DFT results

At the DFT-r2SCAN level, the (100) facet of RuIn$_{3}$ (Pnma) (7.3 Å film) shows an average nearest-neighbor distance of 2.655 Å, a film thickness measured between the outermost atomic centers of 6.498 Å and a minimum distance between any two atoms of 2.633 Å.
According to DFT-HSE06, Cl incorporated on the S sublattice in rock salt LuS (25% Cl) has an average DOS within approximately ±0.4 eV of the Fermi level of 0.357 states/eV per atom.
According to DFT-r2SCAN, Ni$_{3}$Cu (C2/m) has a lattice parameter a of 4.283 Å, a b-axis length of 2.469 Å and a cell parameter along the c axis of 8.224 Å.
At the DFT-r2SCAN level, the (110) surface of AgSnInSe3 (Cmcm) (11.3 Å film) shows an average nearest-neighbor distance of 2.619 Å, a film thickness measured between the outermost atomic centers of 10.83 Å and a minimum distance between any two atoms of 2.538 Å.
At the DFT-HSE06 level, Cd incorporated on the In sublattice in L21 HfAu$_{2}$In (1 in 8) (remark: doubtful) shows a ΔE$_{sub}$ of -0.2 eV.
At the HSE06+D3(BJ) level, Pb incorporated on the Ga sublattice (site 4 of 4) in Ga$_{4}$SeS$_{3}$ (P-6m2) (1 in 24) shows a calculated electronic gap between occupied and empty levels of 0.419 eV, a net μ$_{spin}$ per cell of 1 μB and a maximum atom-resolved spin moment of 0.130 μB.
According to DFT-r2SCAN, Li incorporated on the Zn sublattice in stannite Cu$_{2}$ZnGeSe$_{4}$ (1 in 4) has a lattice parameter a of 5.588 Å, a cell parameter along the c axis of 11.15 Å, a mean dopant-site bond length (CN = 4) of 2.488 Å and a ΔV/V (per-atom volumes) of -0.056 %.
According to HSE06+D3(BJ), Ti$_{2}$STe$_{3}$ (Pm) has an average DOS within approximately ±0.2 eV of the Fermi level of 0.208 states/eV per atom.